DFT results

| crystal | space group | method | reflectance at a wavelength of 450 nm [%] | reflectance at a wavelength of 550 nm [%] | reflectance at a wavelength of 633 nm [%] | reflectance at a wavelength of 650 nm [%] |
|---|---|---|---|---|---|---|
| LaZn | Pnma | r²SCAN | 63 | 66 | 65 | 65 |
| MgIr₄Si₆ | I4̄2m | r²SCAN | 35 | 34 | 34 | 33 |
| Y₂PdSn₆ | Cmmm | r²SCAN | 56 | 59 | 63 | 64 |
| Ag₄In₃Sn | Pmm2 | r²SCAN | 79 | 80 | 79 | 78 |
| Sc₂MgSn₂ | P4/mbm | r²SCAN | 48 | 52 | 51 | 51 |
| YPd₂B | P6₂22 | r²SCAN | 46 | 48 | 49 | 49 |
| SrLa₂Ni | R3m | r²SCAN | 46 | 47 | 57 | 58 |
| Mg₃Rh₂AuIn₃ | P6̄2m | r²SCAN | 47 | 48 | 56 | 57 |
| Ca₂AuZn₂As₃ | P6₃/mmc | r²SCAN | 45 | 43 | 37 | 36 |
| LaMg₂Ni₉ | R3̄m | r²SCAN | 58 | 63 | 63 | 63 |
| BaCa₂Pd₉ | R3̄m | r²SCAN | 50 | 57 | 58 | 57 |
| La₂PdAl₇ | P4̄m2 | r²SCAN | 55 | 62 | 65 | 65 |
| Zn₂GaAl₈ | C2/m | r²SCAN | 90 | 88 | 85 | 83 |
| PdAu₄In₂ | Cmmm | r²SCAN | 60 | 60 | 64 | 66 |
| Y₂ScCu₃Ga₄ | P4̄m2 | r²SCAN | 46 | 61 | 61 | 61 |
| Ti₆AlP₂ | P6̄2m | r²SCAN | 49 | 45 | 60 | 60 |